Simulation summary

Zn4SSe3 (space group Pc)
functional: Stillinger-Weber (force field)
configurational energy (Pmn21 ordering taken as zero): 1.485 meV per atom